DFT results

r2SCAN predicts that the (0001) face of CaNiAs (P-6m2) (outermost layer a half-occupied layer of Ca, subsurface NiAs) has a WF of 1.66 eV. r²SCAN+rVV10 gives the (110) face of La2Sb (I4/mmm) (outermost layer La, subsurface LaSb) a WF of 2.96 eV. r2SCAN predicts that the (110) face of Y2MgCu2 (P4/mbm) (outermost layer 2 Mg, subsurface Y) has a WF of 3.46 eV. r2SCAN gives the (110) face of Zr8C2N (C2/m) (outermost layer N, subsurface Zr) a WF of 3.46 eV. r2SCAN gives the (110) face of B32 LiZn (outermost layer LiZn, subsurface LiZn) a WF of 3.75 eV. r2SCAN gives the (101) face of RuAl2 (I4/mmm) (outermost layer Al, subsurface Ru) a WF of 4.35 eV. r2SCAN gives the (100) face of TaNb2Ir (P42/mmc) (outermost layer Nb2Ir, subsurface Nb) a WF of 4.41 eV. r2SCAN gives the (100) face of SrAgGa6 (P4/mmm) (outermost layer SrAgGa2, subsurface 4 Ga) a WF of 3.69 eV. r2SCAN predicts that the (001) face of NbCoRuPt (Pmmm) (outermost layer CoPt, subsurface NbRu) has a WF of 4.48 eV. r2SCAN predicts that the (010) face of Cs5Cd2Tl11 (Amm2) (outermost layer 2 Cs, subsurface 2 Tl) has a WF of 2.00 eV. r2SCAN predicts that the (100) face of NiPt5 (P4/mmm) (outermost layer 3 Pt, subsurface NiPt2) has a WF of 5.14 eV. r2SCAN predicts that the (101) surface of orthorhombic Cu2GeSe3 (Imm2) (ending in 2 Cu over Ge) has a WF of 4.68 eV. r2SCAN gives the (0001) face of δ′-NbN (P63/mmc) (outermost layer a half-occupied layer of Nb, subsurface N) a WF of 4.05 eV. Experiment gives NbN (phase not stated) a work function of 3.92 eV. r2SCAN gives the (100) face of NiPd5 (P4/mmm) (outermost layer a half-occupied layer of Pd, subsurface NiPd2) a WF of 4.70 eV. r²SCAN+rVV10 gives the (100) face of Sr3Pd2Sb4 (C2/m) (outermost layer Sb, subsurface Sb) a WF of 4.48 eV. r2SCAN gives the (001) face of PrRhGe3 (I4mm) (outermost layer Rh, subsurface 2 Ge) a WF of 4.57 eV.